DFT results

formula, space group, functional, remark, enthalpy of formation [eV per atom], experimental value
CaSn4, No. 139, MS1, -, -0.17, -
Al2O3, No. 160, RPA@r2SCAN, -, -3.30, "Al2O3 (corundum, R-3c): formation enthalpy -1675.7 kJ/mol (single crystal, 298.15 K, combustion calorimetry)"
BaSrB2S5, No. 1, MACE-MPA-0 (machine-learned potential), -, -1.19, -
In4As3Bi, No. 215, MACE-MPA-0 (machine-learned potential), -, -0.15, -
YScGa2N4, No. 123, DFT-r2SCAN, -, -0.90, -
V2Ru2CoPt3, No. 69, AM05, doubtful: it includes the strain energy of another functional's geometry, -0.33, -
La2AgCu, No. 38, DFT-PBEsol, -, -0.15, -
V3WSi2, Fmm2, PET-OMAD-S (machine-learned potential), -, -0.44, -
BaSrAuSb, No. 216, MACE-MPA-0 (machine-learned potential), -, -0.93, -
Bi4As2TeSe3, Cm, DFT (LDA), doubtful: it includes the strain energy of another functional's geometry, -0.14, -
SrAg2Cu, R3m, r2SCAN+SOC, -, -0.10, -
Pb3CdTe4, Cmmm, BEEF-vdW, -, -0.38, -
InGa3BSb5, No. 160, optPBE-vdW, doubtful: it includes the strain energy of another functional's geometry, 0.10, -
Ba2VS2Se2, No. 139, DFT-r2SCAN, -, -1.80, -
BiSbO4, I41/a, DFT (LDA), -, -1.64, -
KSnP, No. 160, MACE-MPA-0 (machine-learned potential), -, -0.38, -